TiZnSn (#194), constrained to the TiZnAl lattice by HSE12s => density of states N(E) averaged over approximately EF ± 0.2 eV 0.770 states/eV per atom, stiffness matrix element C11 70.43 GPa, stiffness matrix element C12 393.9 GPa, stiffness matrix element C13 141.1 GPa, stiffness matrix element C33 238.9 GPa, stiffness matrix element C44 76.97 GPa
tetragonal Cr2B by LDA (VWN) => density of states N(E) averaged over approximately EF ± 0.2 eV 0.898 states/eV per atom
TiNbCr2N4 (#25), external pressure of 4.5 GPa by r2SCAN => density of states N(E) averaged over approximately EF ± 0.2 eV 0.414 states/eV per atom, degree of spin polarisation around EF 10.41 %, maximum local spin moment 2.630 μB
SrCuMnGe2 (#119), ε_[001] = +3%, uniaxial by HSE06 => density of states N(E) averaged over approximately EF ± 0.2 eV 0.238 states/eV per atom, degree of spin polarisation around EF 17.26 %, maximum local spin moment 4.296 μB